{"formula": "MnAu12Zn3", "sg": "P-6m2", "xc": "r2SCAN", "highest spin moment in any atom-centred sphere [μB]": 4.39}